Simulation summary

Ti₂Rh₈Zn₃InGa₂ (No. 139); DFT-r2SCAN; formation energy -0.7 eV/atom
PtWS₄ (No. 166); PET-OMat-S (machine-learned potential) (remark: doubtful: it includes the strain energy of another functional's geometry); formation energy -0.4 eV/atom